RPBE//rev-vdW-DF2 predicts that the decomposition of surface-bound CH₃CH₂CH₂CH to surface-bound CH₃CH₂CH₂C and hydrogen adatom on Ru(10-11) (remark: not checked against measurements) has a reaction energy E_rxn, non-interacting separate adsorbates of -0.73 eV.